Calculated properties

crystal & symmetry & case & method & remark & result \\
\hline
α-ThSi2-type LaSi2(100) & - & 8.5 Å thick film & DFT (PBE) & doubtful: it includes the strain energy of another functional's geometry & surface formation energy 1.0 J/m² \\
2H delafossite CuInO2(11-20) & - & 5.0 Å thick film & DFT (PBEsol) & - & surface formation energy 1.0 J/m² \\
Mo2SSe3 & P3m1 & Sb substituting for Mo (next to 6 Se), 1 in 8 & PBE+D3(BJ) & - & calculated HOMO-LUMO energy gap ΔEHL 0.000 eV \\
Sr2ScTaO6 & Fm-3m & - & DFT (PBEsol) & - & calculated band gap Eg 3.1 eV \\
Sr2ZrTiO6 & Pmm2 & - & RPBE & - & mean atomic volume 14 A^3/atom \\
CoCu2 & - & (0001) film, about 13 Å thick ({111} on the underlying cubic axes) & DFT (PBE) & - & lattice parameter along the a axis 2.520 angstrom; ⟨dNN⟩ 2.520 angstrom; distance between the outermost atomic planes 10.49 angstrom \\
Na6SbBi & No. 187 & - & DFT (PBEsol) & doubtful: the gap is so narrow that the bands may be crossed or inverted & calculated smallest direct gap 0.048 eV \\
TiW3Al2C2 & No. 156 & molybdenum incorporated on the tungsten sublattice (Mo_W) (site 2 of 3), 1 of 12 replaced & DFT (PBEsol) & - & DOS near EF (about ±0.4 eV) 0.445 states/eV per atom \\
Hf2SSeTe2 & Cm & neutral Se-on-Te antisite (site 2 of 2), 36-atom cell & DFT (LDA) & - & DOS near EF (about ±0.4 eV) 0.184 states/eV per atom \\
KCu3S2 & C2/m & - & PET-MAD-S 1.6 (machine-learned potential) & - & formation energy -0.6 eV/atom \\
ScZn2Te3H & P-6m2 & (11-20) surface, 3.9 Å film & AM05 & - & conduction band minimum below the vacuum level 4.6 eV \\
HfZrO4 & Cmmm & (010) surface, 10.4 Å film & MACE-MPA-0 (machine-learned potential) & - & surface formation energy 0.9 J/m² \\